| Crystal | Symmetry | Method | Result |
|---|---|---|---|
| orthorhombic Y₃Au₄Sn₄ | Immm | DFT-r2SCAN | mean Bader charge (Y) 1.70 e; mean Bader charge (Au) -0.99 e; mean Bader charge (Sn) -0.29 e |
| tetragonal VW₄Cr | P4/mmm | DFT-r2SCAN | mean Bader charge (V) 0.79 e; mean Bader charge (W) -0.27 e; mean Bader charge (Cr) 0.28 e |
| orthorhombic YSc₂As | Cmcm | DFT-r2SCAN | mean Bader charge (Y) 1.09 e; mean Bader charge (Sc) 0.63 e; mean Bader charge (As) -2.35 e |
| monoclinic Rb₂CdThSe₄ | P2/m | r2SCAN+rVV10 | mean Bader charge (Rb) 0.79 e; mean Bader charge (Cd) 0.90 e; mean Bader charge (Th) 2.26 e; mean Bader charge (Se) -1.18 e |
| orthorhombic Sr₄Pd₃Au | Pmm2 | DFT-r2SCAN | mean Bader charge (Sr) 1.32 e; mean Bader charge (Pd) -1.32 e; mean Bader charge (Au) -1.30 e |
| SiPI | Pca21 | r2SCAN+rVV10 | mean Bader charge (Si) 2.03 e; mean Bader charge (P) -1.53 e; mean Bader charge (I) -0.49 e |
| NiZnGa | Pmmm | DFT-r2SCAN | mean Bader charge (Ni) -0.44 e; mean Bader charge (Zn) 0.21 e; mean Bader charge (Ga) 0.23 e |
| Hf2ZrAu4Sn4 | I-42m | DFT-r2SCAN | mean Bader charge (Hf) 1.77 e; mean Bader charge (Zr) 1.72 e; mean Bader charge (Au) -1.53 e; mean Bader charge (Sn) 0.21 e |
| Pt9Zn2Sb | P4/mmm | DFT-r2SCAN | mean Bader charge (Pt) -0.30 e; mean Bader charge (Zn) 0.81 e; mean Bader charge (Sb) 1.07 e |
| trigonal LiPbLaCl₆ | P3̄1c | r2SCAN+rVV10 | mean Bader charge (Li) 0.92 e; mean Bader charge (Pb) 1.38 e; mean Bader charge (La) 2.13 e; mean Bader charge (Cl) -0.74 e |
| orthorhombic Ta₂IrB₂ | Immm | DFT-r2SCAN | mean Bader charge (Ta) 1.42 e; mean Bader charge (Ir) -1.29 e; mean Bader charge (B) -0.77 e |
| tetragonal Ca₂Cu₃AgSb₄ | P4̄m2 | DFT-r2SCAN | mean Bader charge (Ca) 1.46 e; mean Bader charge (Cu) -0.14 e; mean Bader charge (Ag) -0.24 e; mean Bader charge (Sb) -0.57 e |
| monoclinic Zr₆Ga₃C₂N | C2/m | DFT-r2SCAN | mean Bader charge (Zr) 1.64 e; mean Bader charge (Ga) -1.16 e; mean Bader charge (C) -2.20 e; mean Bader charge (N) -1.93 e |
| Yb(SeO3)F | P21/c | DFT-r2SCAN | mean Bader charge (Yb) 2.28 e; mean Bader charge (Se) 2.12 e; mean Bader charge (O) -1.20 e; mean Bader charge (F) -0.79 e |
| triclinic C₉H₁₁ClFNPd | P1̄ | r2SCAN+rVV10 | mean Bader charge (N) -1.01 e; mean Bader charge (H) 0.06 e; mean Bader charge (Pd) 0.55 e; mean Bader charge (C) 0.12 e; mean Bader charge (Cl) -0.55 e; mean Bader charge (F) -0.70 e |
| monoclinic PSe₃Cl | P2₁ | r2SCAN+rVV10 | mean Bader charge (P) 0.89 e; mean Bader charge (Se) -0.11 e; mean Bader charge (Cl) -0.56 e |
| orthorhombic C₄H₇NO₂S | P2₁2₁2₁ | r2SCAN+rVV10 | mean Bader charge (C) 0.53 e; mean Bader charge (H) 0.22 e; mean Bader charge (O) -1.28 e; mean Bader charge (N) -1.12 e; mean Bader charge (S) 0.05 e |
| orthorhombic TaW₃B₄ | Pmm2 | DFT-r2SCAN | mean Bader charge (Ta) 1.33 e; mean Bader charge (W) 0.74 e; mean Bader charge (B) -0.88 e |
| orthorhombic RuCu₅Zn₆ | Immm | DFT-r2SCAN | mean Bader charge (Ru) -0.57 e; mean Bader charge (Cu) -0.13 e; mean Bader charge (Zn) 0.20 e |
| tetragonal Sc₅Mg₄Cu | P4/mmm | DFT-r2SCAN | mean Bader charge (Sc) 1.01 e; mean Bader charge (Mg) -0.71 e; mean Bader charge (Cu) -2.17 e |
| cubic Rb₂KInF₆ | - | DFT-r2SCAN | mean Bader charge (Rb) 0.92 e; mean Bader charge (K) 0.88 e; mean Bader charge (In) 2.17 e; mean Bader charge (F) -0.82 e |
| tetragonal Ba₂AgZn₃Ga₄ | P4̄m2 | DFT-r2SCAN | mean Bader charge (Ba) 1.23 e; mean Bader charge (Ag) -0.51 e; mean Bader charge (Zn) -0.25 e; mean Bader charge (Ga) -0.30 e |
| monoclinic W₇O₁₇(PO₄)₂ | P2₁/c | r2SCAN+U | mean Bader charge (W) 3.22 e; mean Bader charge (P) 3.93 e; mean Bader charge (O) -1.22 e |
| Ni5Al2Si | Pbam | DFT-r2SCAN | mean Bader charge (Ni) -0.88 e; mean Bader charge (Al) 2.02 e; mean Bader charge (Si) 0.34 e |